DFT results

r2SCAN+rVV10 with HSE06 band edges predicts that C2/m NbSb2(001) on F-43m ZnS(100), fit 2 (remark: this method failed a lab check: a barrier's change between two metals on one substrate) has an electron Schottky barrier of 1.88 eV and a hole Schottky barrier of 1.53 eV. r2SCAN+rVV10 gives C2/m Ca3V2O8(100) on top of R3m GeTe(11-20) a work of separation of 0.477 J m-2, a minimum atom–atom distance between film and substrate of 1.96 Å and an interface dipole (ID) of -1.10 eV. r2SCAN+rVV10 with HSE06 band edges gives a film of Fm-3m MgS(100) on P63/m LaBr3(10-11) an Ev(MgS) - Ev(LaBr3) of 1.38 eV and an Ec(MgS) - Ec(LaBr3) of 0.809 eV. HSE06 with spin–orbit coupling predicts that the Ga0.375Al0.625N/Ga0.25Al0.75N heterojunction (substrate: Ga0.375Al0.625N(0001)) has an Ec(Al0.75Ga0.25N) - Ec(Al0.625Ga0.375N) of 0.188 eV, a calculated energy gap of Ga0.375Al0.625N of 4.61 eV and a calculated energy gap of Ga0.25Al0.75N of 4.86 eV. r2SCAN+rVV10 gives the Pt(100)/1L-MoSSe (S side down) contact an unrelaxed separation energy per unit area of 1.70 J m-2, a monolayer–substrate separation of 2.22 Å, a work function Φ of the contact of 5.82 eV and a sheet-induced vacuum level shift of -1.40 eV. r2SCAN+rVV10 predicts that Pm-3m RbCaF3(100) on top of I4/mmm Ca4P2O(001) has a work of separation of 1.06 J m-2, a minimum atom–atom distance between film and substrate of 2.59 Å and an interface dipole (ID) of -1.90 eV. In experiments on the interface of AlAs with GaAs, the valence band offset is 0.56 eV (GaAs's edge is the higher, (001) face). In experiments on the interface of GaAs with AlAs, the conduction band offset is 0.29 eV (AlAs's edge is the higher, 300 K). r2SCAN+rVV10 with HSE06 band edges predicts that a film of F-43m AlAs(110) on F-43m GaAs(110) has an Ev(AlAs) - Ev(GaAs) of -0.644 eV and an Ec(AlAs) - Ec(GaAs) of 0.0298 eV. r2SCAN+rVV10 gives Fm-3m SrF2(110) on top of I-42d CuGaSe2(101), lattice match 2 a work of separation of 0.443 J m-2, a minimum atom–atom distance between film and substrate of 1.87 Å and an interface dipole (ID) of -1.57 eV. DFT-r2SCAN predicts that MgAl2O4 spinel [Fd-3m] has a net spin moment of 0.00 μB per atom. r2SCAN+rVV10 gives monolayer ZrSe2 on PdTe2 an unrelaxed separation energy per unit area of 0.276 J m-2, a monolayer–substrate separation of 3.33 Å, a work function Φ of the contact of 4.79 eV and a sheet-induced vacuum level shift of 0.416 eV. r2SCAN+rVV10 predicts that Im-3m W(110) on top of 4H SiC(10-10) has a minimum atom–atom distance between film and substrate of 2.07 Å and an interface dipole (ID) of 0.176 eV. r2SCAN+rVV10 gives Fm-3m CaF2(110) on P2/c YTaO4(001) a work of separation of 1.06 J m-2, a minimum atom–atom distance between film and substrate of 2.15 Å and an interface dipole (ID) of -1.94 eV. r2SCAN+rVV10 gives Fm-3m Xe(110) on top of R-3m SrCN2(11-20), lattice match 2 a work of separation of 0.148 J m-2, a minimum atom–atom distance between film and substrate of 3.54 Å and an interface dipole (ID) of -0.126 eV. DFT-r2SCAN gives the (131) surface of ThNi4Al [Cmmm] (no spin) a surface energy σ of 1.88 J m-2. r2SCAN+rVV10 with HSE06 band edges gives a film of R-3c Al2O3(01-12) on I-42d SiO2(001) an Ev(Al2O3) - Ev(SiO2) of 0.985 eV and an Ec(Al2O3) - Ec(SiO2) of 1.35 eV. r2SCAN+rVV10 gives Amm2 BaTiO3(010) on I41/amd TaBO4(100) a work of separation of 2.00 J m-2, a minimum atom–atom distance between film and substrate of 2.02 Å and an interface dipole (ID) of -2.33 eV.